Computed values

We ran transition-state theory on rev-vdW-DF2//r2SCAN+rVV10 on the reaction [C4H7O2]* + MoO2Cl2 → Cl* + [C4H7O2]MoO2Cl at a full inhibitor layer of butanoic acid (bound by nPrCOOH + OH* → C4H7O2* + H2O; 3.4 per nm²) on amorphous SiO2 with 4.1 OH per nm² (1.45 nm² cell, gas at 10 Pa) (remark: not checked against measurements; one patch of a glass that a learned potential made; the slab has a lower form; with estimated vibrations) and found that its log10[k(400 °C)/s⁻¹] for the adsorbed precursor state reacting is -0.8.
We ran DD-PBE0 on oxygen vacancy in amorphous In–Ga–O (In:Ga = 1:5) (sample #4, 180 atoms) (remark: a learned potential made the glass; not checked against measurements; corrected for the glass's own relaxation) and found that its minimax barrier for long-range diffusion starting at the lowest-energy site, charge state +2 is 1.33 eV.
We ran ωB97M-V/SMD//B3LYP-D4 with 12 explicit outer waters on [Zr(O₂)(OH)₂(H₂O)₂](aq) (roughly trigonal prismatic, singlet, ligand bound by 2 O; ligand, in any protonation state: peroxide) and found that its total outer-water charge (IAO) is 0.01 e.
When a Ga atom (bonded to 4 O; 3.79 Å from the defect) at an O vacancy holding one H (charge +1; as H on metal; the missing O was bonded to 3 Ga; nearest metals Ga at 1.8 Å, Ga at 1.9 Å, Ga at 2.4 Å, Ga at 3.3 Å and Ga at 3.6 Å) in amorphous Ga₂O₃ (a-Ga₂O₃) is calculated with r²SCAN (remark: not checked against measurements; a learned potential made the glass; without the cell's charged background, about 0.2 eV higher per unit of positive charge; with the core hole its sign may differ), the Ga 1s BE shift (initial state only) vs. mean Ga BE of the defect-free film is 0.30 eV and the ΔEB(Ga 1s, initial state) with respect to the same site in the defect-free cell is 0.12 eV.
When SiN_ads → N_ads + Si_ads on IrAl(110), Al/Ir-terminated is calculated with rev-vdW-DF2 (remark: not checked against measurements), the ΔE of reaction with adsorbates at infinite separation is 0.22 eV.
When the reaction CH3NC(CH3)NC* → CH2NC(CH3)NC* + H* on Rh(111) is calculated with r2SCAN+rVV10//rev-vdW-DF2 (remark: the same calculation in rev-vdW-DF2 missed its lab check; the slab's lower magnetic state isn't used), the Ea from the adsorbed reactant is 0.49 eV.
When L12 VRh₃ (DFT-r2SCAN optimised crystal structure) is calculated with LAK + Boltzmann transport with a constant mean free path (remark: the same calculation in r2SCAN missed its lab check), the ordinary RH at 295 K (low-field limit, negative if electron-like) is 0.667 ×10⁻¹⁰ m³/C.
We ran ωB97M-V/SMD//B3LYP-D4 on the aqueous cleavage of the Ge-Ge bond of GeH3-GeH3 (a cluster model of germanium) by OH⁻ (adduct-free direct pathway, 1 M etchant, 3 added explicit waters) (remark: this method missed its lab check) and found that its Gibbs free energy of association of the separated reactants into the reactant complex at 25 °C is 32.5 kJ mol⁻¹, its ΔG(TS1) vs. separated reactants (Ge-O forms, Ge-Ge breaks, H transfer, 25 °C) is 91.7 kJ mol⁻¹, its ΔG(separated reactants → intermediate) at 25 °C, with the bond cleaved and a new substituent on the central atom is 76.8 kJ mol⁻¹, its relative Gibbs energy of TS2 (hydrogen transfer, 25 °C, separated reactants as zero) is 104.8 kJ mol⁻¹ and its ΔG of the product complex vs. separated reactants (25 °C) is 33.6 kJ mol⁻¹.
When a full inhibitor layer of butanethiol (bound by BuSH + OH* → C4H9S* + H2O) on hydroxylated monoclinic ZrO2(-111), with 4.5 bridging OH per nm² (1.33 nm² cell, 3.0 molecules per nm²) is calculated with r2SCAN+rVV10, the mean d(S-Zr) of the bonds to the surface is 2.69 angstrom, the average Bader charge on each molecule's largest adsorbed fragment is -0.59 e and the μ_cell(inhibited) − μ_cell(uninhibited), positive for the positive end outward is -0.23 e Å.
We ran LAK with a full core hole on r2SCAN geometries on an O atom (neighbours Ga at 1.85 Å (which has 4 O), In at 2.06 Å (4 O), In at 2.14 Å (5 O); 2.52 Å from the defect) at an O vacancy (charge 0; the missing O was bonded to 4 In; nearest metals In at 1.8 Å, In at 2.2 Å, In at 2.3 Å, In at 2.5 Å and In at 3.7 Å) in amorphous In-Ga-Zn oxide (In:Ga:Zn = 5:1:3) (1 eV broadening, energy scale calibrated to ZnO's measured peak) (remark: such values missed their lab check; a learned potential made the glass) and found that its oxygen K-edge photoabsorption onset (defined by σ reaching 0.25 Mb) is 531.27 eV, its O K-edge absorption centroid position in the 528–548 eV window is 538.39 eV, its energy position of peak 1 of 3 in the O K-edge X-ray absorption near-edge structure is 533.6 eV, its energy of the 2nd of 3 peaks in the O K-edge XANES is 539.7 eV and its energy of the 3rd of 3 peaks in the O K-edge XAS spectrum is 544.3 eV.
We ran DD-RSH-CAM on Clᵢ in Y₃Al₅O₁₂ garnet (remark: a lower state may be missing; the host's gap may be too wide; the guest may have taken a host atom's site; this method missed its lab check) and found that its (+3/+2) defect level above the top of the valence band is 1.90 eV, its (+3/+2) defect level below the bottom of the conduction band is 6.19 eV, its (+2/+1) defect level above the top of the valence band is 2.98 eV, its (+2/+1) defect level below the bottom of the conduction band is 5.11 eV, its (+1/−1) defect level above the top of the valence band is 4.07 eV and its (+1/−1) defect level below the bottom of the conduction band is 4.02 eV.
We ran HSE06 on r2SCAN geometries on a Zn atom (neighbours O at 1.97, 1.99 and 1.99 Å; H at 1.63 Å; nearest metal Zn at 2.84 Å; 1.63 Å from the defect) at interstitial H (charge -1; as H on metal; nearest metals Zn at 1.6 Å, Zn at 1.7 Å, Ga at 3.1 Å, In at 3.3 Å and In at 3.3 Å) in In-Ga-Zn oxide (amorphous, 3:1:2 metal atomic ratio) (remark: such values missed their lab check; a learned potential made the glass; usually not the lowest form at this charge; the sign means little, as η is near 1) and found that its electric quadrupole interaction constant C_Q(⁶⁷Zn) is 13.7 MHz and its asymmetry parameter η of the electric field gradient tensor is 0.87.
When the gas-phase reaction BiH2(OEt) → BiH + EtOH is calculated with transition-state theory on ωB97M(2)//PBE0-D3(BJ) (remark: not checked against measurements; the products need a change of spin), the log10 of the first-order rate coefficient at the high-pressure limit, in s⁻¹, at 200 °C is -3.3, the log10 of the first-order rate coefficient at the high-pressure limit, in s⁻¹, at 300 °C is -0.4 and the log10 of the first-order rate coefficient at the high-pressure limit, in s⁻¹, at 400 °C is 1.7.
When V2B3 (Cmcm) ((111) top surface, current in that plane and perpendicular to [10-1], single crystal with fully diffuse surfaces) is calculated with r2SCAN + a Boltzmann size-effect model (remark: not checked against measurements; its bulk resistivity comes from a calculation that missed its lab check), the ρ(295 K) of a square wire, w = h = 5 nm is 42.5 uOhm cm, the ρ(295 K) of a square wire, w = h = 10 nm is 29.4 uOhm cm and the ρ(295 K) of a square wire, w = h = 20 nm is 22.7 uOhm cm.
We ran HSE on a Si atom (bonded to 3 Si at 2.35 to 2.42 Å; 2.0 Å from the defect's centre; 3.9 Å into the Si from the interface) at a Si vacancy (charge 0; 4.8 Å into the Si from the interface) in a stack of SiO2 on Si(001) (model 3) (remark: one small model of the interface) and found that its IAO-derived net atomic charge q(Si) in the ground state is 0.01 e.
We ran HSE06 on r2SCAN geometries on a Ga atom (neighbours O at 1.83, 1.86 and 1.86 Å; H at 1.61 Å; nearest metal Zn at 2.85 Å; 1.61 Å from the defect) at an O vacancy holding one H (charge -1; as H on metal; the missing O was bonded to 1 Ga and 2 Zn; nearest metals Ga at 1.8 Å, Zn at 2.0 Å, Zn at 2.7 Å, Ga at 3.0 Å and Ga at 3.3 Å) in a-InGaZnO₄ model prepared by cooling at 3 K/ps (remark: such values missed their lab check; a learned potential made the glass; metals trap two of the electrons, and in HSE06 such forms are almost never as stable as charge +1; includes a lasting rearrangement of the glass) and found that its gallium-71 quadrupolar coupling C_Q is 12.5 MHz and its asymmetry parameter η of the electric field gradient tensor is 0.23.
When the gas-phase ion-pair formation e⁻ + AlCl → Al⁺ + Cl⁻ + e⁻ is calculated with r2SCAN-D4//ωB97X-D3(BJ) (remark: not checked against measurements), the thermochemical threshold Eth(0 K) is 7.74 eV.
When an unsupported Ø 1.31 nm nanowire with [100] axial orientation, made of Ag (No. 225) (32 atoms per unit cell, T = 300 K, transport along the wire axis) is calculated with PBEsol + non-self-consistent spin-orbit coupling on rescaled r2SCAN geometries (remark: not checked against measurements), the ballistic conductance G with a rigid -0.2 eV shift of the Fermi level is 10.6 G₀, the ballistic conductance G with a rigid -0.1 eV shift of the Fermi level is 11.0 G₀, the ballistic conductance G with a rigid +0.1 eV shift of the Fermi level is 13.8 G₀ and the ballistic conductance G with a rigid +0.2 eV shift of the Fermi level is 12.8 G₀.
When gaseous Ga(AsH3) (name: (arsine)gallium) is calculated with ωB97M-V//ωB97X-D3(BJ), the Ga 4p character of the orbital vacated on vertical ionization is 82 %, the H 1s character of the orbital vacated on vertical ionization is 6 %, the fraction of the orbital vacated by vertical ionization not spanned by the occupied free-atom shells is 9 % and the root-mean-square orbital radius r_rms of the electron removed by vertical ionization is 2.1 angstrom.
When a free-standing 0.8 nm diameter [110] nanowire of PtAl (P213) (24 atoms per repeat, as Al12Pt12) is calculated with r²SCAN (remark: not checked against measurements), the energy per atom relative to the bulk crystal at 0 K is 0.898 eV per atom and the excess energy normalized by the nominal surface area at 0 K is 1.99 J/m².
We ran RPBE ΔSCF on r2SCAN+rVV10 geometries on an O atom (bonded to C and Hf, and to 2 Mo of the surface) of intact adsorbed Hf(OMe)4 on p(2×1)-O/Mo(110) (0.5 ML, threefold hollow) (adsorption density 0.89 nm⁻²) (remark: its lab check passed, but had no case like this) and found that its binding energy of the O 1s photoemission line (zero at the Fermi level, calibrated using one measured line) is 531.45 eV.
When Te on Sb's site in AlSb (F-43m) (charge +1, no free-carrier scattering, 1e20 defects/cm³) is calculated with PBEsol (partly with r2SCAN force constants) + T-matrix and Boltzmann transport (remark: the same calculation in r2SCAN missed its lab check on dopants that give free carriers; the defect's scattering is probably a little low), the mean phonon-defect scattering rate τ⁻¹ at 0.5 THz from the force-constant perturbation VK alone is 0.0021 ns⁻¹, the mean phonon-defect scattering rate τ⁻¹ at 1 THz from the force-constant perturbation VK alone is 0.050 ns⁻¹, the mean phonon-defect scattering rate τ⁻¹ at 1.5 THz from the force-constant perturbation VK alone is 1.6 ns⁻¹, the mean phonon-defect scattering rate τ⁻¹ at 2 THz from the force-constant perturbation VK alone is 8.0 ns⁻¹ and the mean phonon-defect scattering rate τ⁻¹ at 3 THz from the force-constant perturbation VK alone is 3.1 ns⁻¹.
We ran RPBE-D3//r2SCAN+rVV10 on H2O2 adsorbed on bare anatase TiO2(101) (coverage 0.86 per nm², intact) and found that its energy of adsorption, negative when adsorption is favorable is -0.85 eV.
When Pdᵢ in h-BN (No. 194) is calculated with HSE (remark: a lower state may be missing; a charge may not be stable; this method missed its lab check), the highest stable defect charge state is 2 e.
When C2H4 adsorbed on bare Ta(110) (coverage 0.81 per nm², reacted: split into C2H2 (on Ta) and 2 × H (on Ta), 2 C-H bonds opened) is calculated with rev-vdW-DF2 (remark: the same calculation in r2SCAN+rVV10 missed its lab check; other products may be lower), the E_ads for reactive adsorption from the gas phase (negative if exothermic) is -3.95 eV.
When W(cyclo[CCHCHCHCH])Cp adsorbed on W(110) is calculated with optB88-vdW//rev-vdW-DF2 (remark: the same calculation in rev-vdW-DF2 missed its lab check), the formation energy with W(s), CH₄(g) and H₂(g) as reference states is 8.37 eV.
When an O atom (of a hydroxyl; neighbours Zn at 2.05 Å (which has 4 O), In at 2.11 Å (4 O); H at 0.977 Å; 0.98 Å from the defect) at an O vacancy holding two H (charge +2; as one H on metal and a hydroxyl; the missing O was bonded to 4 In; nearest metals In at 1.9 Å, In at 2.2 Å, In at 2.3 Å, In at 2.3 Å and Zn at 3.5 Å) in amorphous In-Zn oxide (In:Zn = 1:1) is calculated with r²SCAN (remark: not checked against measurements; a learned potential made the glass; without the cell's charged background, about 0.2 eV higher per unit of positive charge; with the core hole its sign may differ), the O 1s BE shift (initial state only) vs. mean O BE of the defect-free film is 1.05 eV and the ΔEB(O 1s, initial state) with respect to the same site in the defect-free cell is 1.05 eV.
When interstitial O at the Σ75 (3 -4 0)/(2 -11 10) 52.2° asymmetric grain boundary in CsCl-type RuAl (site at rank 66 of 127 in descending stability according to a machine-learned interatomic potential, solute atoms per area 0.75 nm⁻²) is calculated with r2SCAN + Landauer transport (remark: this method missed its lab check on pure metals' clean boundaries), the RA_doped − RA_clean is 0.011 fΩ m², the specific resistance is 1.35 fΩ m², the mean probability of electron backscattering into the (3 -4 0) grain for incidence from that grain is 64.7 %, the mean probability of electron backscattering into the (2 -11 10) grain for incidence from that grain is 64.8 % and the ballistic Landauer conductance per unit area is 0.4792 ×10¹⁵ S/m².
We ran GGA-PBEsol on Mo randomly substituted for Al in Al₈Mo₃ (No. 12) (concentration 8% on the aluminum sublattice, 6.1 per 100 sites overall) and found that its g(EF), electronic density of states per atom at the Fermi level is 0.34 states/(eV atom).
We ran B2GP-PLYP-D3(BJ)//ωB97X-D3(BJ) on the gas-phase dissociative ionization e⁻ + Zr(NMe2)(OH) → Zr(NMe2)⁺ (rearranged) + OH + 2 e⁻ (remark: not checked against measurements; a ground state's spin is unsure) and found that its thermochemical threshold Eth(0 K) is 11.10 eV.
When the gas-phase dissociative ionization e⁻ + TeMe(NCO) → TeMe⁺ + NCO + 2 e⁻ is calculated with ωB97M-V//ωB97X-D3(BJ) (remark: not checked against measurements), the thermochemical threshold Eth(0 K) is 10.87 eV.
When Zr_Ge at the (111) extrinsic stacking fault in Ge (No. 227) (q = 0) is calculated with r2SCAN (VASP), the net atomic charge of Zr from Bader analysis, site nearest the fault plane is 1.4 e, the closest zirconium–germanium contact at the position nearest the plane of the fault is 2.586 angstrom, the distance of the Zr atom from its nominal position when occupying the site nearest the fault plane is 1.07 angstrom, the net atomic charge of Zr from Bader analysis, far from the fault is 1.4 e, the shortest Zr–Ge bond length far from the fault is 2.574 angstrom and the off-center displacement of Zr far from the fault is 0.94 angstrom.